| Crystal | Space group | System | Method | Result |
|---|---|---|---|---|
| TiSnS₄(110) surface | Imma, No. 74 | 10.2-Å-thick slab | HSE06 | electron affinity 5.21 eV |
| MnP-type palladium monogermanide(010) surface | Pnma, No. 62 | 5.3-Å-thick slab | SevenNet-l3i5 (machine-learned potential) | surface energy 0.79 J/m2 |
| iron diantimonide | Pnnm, No. 58 | - | LDA | net magnetic moment 0.34 μB/atom |
| Si2CGe | P-4m2 | (100) surface, 12.2 Å film | PBEsol | surface energy 0.62 J/m2 |